{"compound": "3C-SiC", "space_group": "F-43m", "system": "Mg on Si's site, 3C polytype, charge -1, spin 1/2, about C3v symmetry, nucleus: C with 4 Si at 1.88 to 1.89 Å, 2.89 Å from the atom with the most spin, mean of 3 alike", "method": "r²SCAN on HSE06 geometries", "remark": "in a test radical the isotropic part was over 25% off the all-electron value", "carbon-13 contact hyperfine coupling [MHz]": 16.3, "dipolar ¹³C hyperfine coupling constant T (A∥ = a_iso + 2T) [MHz]": 5.91}
{"compound": "cubic diamond (C)", "system": "O_C–V_C center, charge +1, spin 1/2, about Cs symmetry, nucleus: C with 4 C at 1.53 to 1.55 Å, 2.42 Å from the atom with the most spin, mean of 2 alike, the lower in isotropic coupling's size of 2 such", "method": "PBEsol on HSE06 geometries", "remark": "may be spin-contaminated", "carbon-13 contact hyperfine coupling [MHz]": 22.5, "dipolar ¹³C hyperfine coupling constant T (A∥ = a_iso + 2T) [MHz]": 3.63, "integrated spin magnetization in the atom's Voronoi volume [electrons]": 0.028}
{"compound": "baddeleyite (ZrO2)", "system": "C_O–C_O center, charge +1, spin 1/2, on the O site with 3 Zr at a mean 2.09 Å and the O site with 3 Zr at a mean 2.09 Å, about C1 symmetry, nucleus: C with 1 C at 1.29 Å and 3 Zr at 2.33 to 2.67 Å, part of the defect and with the most spin", "method": "PBEsol on HSE06 geometries", "carbon-13 contact hyperfine coupling [MHz]": 1.89, "dipolar ¹³C hyperfine coupling constant T (A∥ = a_iso + 2T) [MHz]": 16.1, "integrated spin magnetization in the atom's Voronoi volume [electrons]": 0.213}